Computed values

| Compound | Symmetry | Method | Shear modulus [GPa] | Young's modulus [GPa] |
|---|---|---|---|---|
| Hf2SiAs3 | P-4m2 | DFT (r2SCAN) | 61 | 157 |
| GaMn3V4 | Im-3m, No. 229 | DFT (r2SCAN) | 80 | 190 |
| Y3InN4 | Cmmm | DFT (r2SCAN) | 106 | 264 |
| GaAgTeI2 | Cm, No. 8 | r2SCAN+rVV10 | 10 | 27 |
| Fe6LiP4 | P-6m2, No. 187 | DFT (r2SCAN) | 87 | 211 |
| Na2LaSe | P4/nmm | DFT (PBEsol) | 10 | 25 |
| Sc2Tc2O7 | Fd-3m | DFT (r2SCAN) | 100 | 258 |
| Zr2SBr2 | P63/mmc, No. 194 | r2SCAN+D4 | 22 | 58 |
| Sr3AsN | Pnma, No. 62 | DFT (r2SCAN) | 33 | 82 |
| AlCaSi4N7 | P63mc, No. 186 | DFT (r2SCAN) | 143 | 350 |
| K3SbTe3Se | R3m, No. 160 | r2SCAN+rVV10 | 6 | 16 |
| CuAgBr2 | P-4m2, No. 115 | DFT (r2SCAN) | 4 | 13 |